Calculated properties

Within r²SCAN with HSE06 band edges, W in an interstitial position in corundum-type Ga2O3 (in the growth that favours it most, with chemical potentials relative to the elements of 0 eV for W) (remark: a lower state may be missing; not checked against measurements) is found to have a formation energy at the VBM for charge state +2 of -1.05 eV. Within r²SCAN with HSE06 band edges, Ru replacing Li in ferroelectric LiNbO3 (in the growth that favours it most, with chemical potentials relative to the elements of 0 eV for Ru and -2.89 eV for Li) (remark: an unsure finite-size correction; not checked against measurements) is found to have a formation energy at the VBM for charge state +7 of -12.54 eV, a formation energy at the VBM for charge state +6 of -11.91 eV, a formation energy at the VBM for charge state +5 of -11.15 eV and a formation energy at the VBM for charge state +4 of -10.25 eV. Br on O's site in HfZrO4 (Cmmm) (on the 4g site with 1 Hf + 2 Zr neighbours at a mean 2.10 Å, in the growth that favours it most, with chemical potentials relative to the elements of -1.94 eV for Br and -5.3 eV for O) was studied in r²SCAN with HSE06 band edges + a polaron self-interaction correction (remark: the host itself is unstable; the chemical potentials are unsure; not converged with the cell's size; not checked against measurements), where its formation energy at the VBM for charge state 0 equals 3.61 eV. Within hybrid DFT (HSE06), Ta replacing Si in alpha-Si3N4 (on the 6c site with 4 N neighbours at a mean 1.74 Å, with the pure elements as reservoirs) (remark: a hybrid suits this metal reservoir poorly; not checked against measurements) is found to have a formation energy at the VBM for charge state -4 of 23.68 eV. Ru on W's site in 2H-WSe2 (P63/mmc) (in the growth that favours it most, with chemical potentials relative to the elements of 0 eV for Ru and -0.19 eV for W) was studied in r²SCAN+rVV10 with HSE06 band edges (remark: not checked against measurements), where its formation energy at the VBM for charge state +2 equals 1.11 eV, its formation energy at the VBM for charge state +1 equals 1.24 eV, its formation energy at the VBM for charge state 0 equals 1.84 eV and its formation energy for E_F in the middle of the band gap equals 1.84 eV. Pd in an interstitial position in ordered Ge0.25Si0.75 (P-4m2, No. 115) (an ordered alloy, in the growth that favours it most, with chemical potentials relative to the elements of -1.02 eV for Pd) was studied in r²SCAN with HSE06 band edges (remark: a lower state may be missing; not checked against measurements), where its formation energy at the VBM for charge state 0 equals 1.87 eV and its formation energy for E_F in the middle of the band gap equals 1.87 eV. Al in an interstitial position in rhombohedral InSe (in the growth that favours it most, with chemical potentials relative to the elements of -0.72 eV for Al) was studied in r²SCAN+rVV10 with HSE06 band edges (remark: a lower state may be missing; the defect may not keep this charge in a larger cell; not checked against measurements), where its formation energy at the VBM for charge state +2 equals 0.81 eV. Within r²SCAN+rVV10 with HSE06 band edges, N replacing Te in α-GeTe (R3m, No. 160) (in the growth that favours it most, with chemical potentials relative to the elements of -1.03 eV for N and -0.08 eV for Te) (remark: not checked against measurements) is found to have a formation energy at the VBM for charge state -1 of 2.57 eV and a formation energy for E_F in the middle of the band gap of 2.21 eV. In replacing Al in MgAl2O4 spinel (in the growth that favours it most, with chemical potentials relative to the elements of -0.02 eV for In and -3.81 eV for Al) was studied in r²SCAN with HSE06 band edges (remark: not checked against measurements), where its formation energy at the VBM for charge state 0 equals 0.89 eV, its formation energy at the VBM for charge state -1 equals 7.95 eV, its formation energy at the VBM for charge state -2 equals 14.39 eV and its formation energy for E_F in the middle of the band gap equals 0.89 eV. Vanadium replacing Mo in 2H-MoS2 (in the growth that favours it most, with chemical potentials relative to the elements of -3.09 eV for V and -2.86 eV for Mo) was studied in r²SCAN+rVV10 with HSE06 band edges + a hydrogenic model with r²SCAN's band mass (remark: not checked against measurements), where its formation energy at the VBM for charge state 0 equals 0.38 eV. Cu in an interstitial position in zinc-blende ZnSe (in the growth that favours it most, with chemical potentials relative to the elements of 0 eV for Cu) was studied in r²SCAN with HSE06 band edges + a hydrogenic model with r²SCAN's band mass (remark: a lower state may be missing; not checked against measurements), where its formation energy at the VBM for charge state 0 equals 2.52 eV. Si replacing F in cubic CaF2 (in the growth that favours it most, with chemical potentials relative to the elements of -0.08 eV for Si and -5.8 eV for F) was studied in r²SCAN with HSE06 band edges (remark: not checked against measurements), where its formation energy at the VBM for charge state +2 equals -5.77 eV, its formation energy at the VBM for charge state +1 equals -0.04 eV, its formation energy at the VBM for charge state 0 equals 6.66 eV, its formation energy at the VBM for charge state -1 equals 13.41 eV, its formation energy at the VBM for charge state -2 equals 21.16 eV and its formation energy at the VBM for charge state -3 equals 29.19 eV.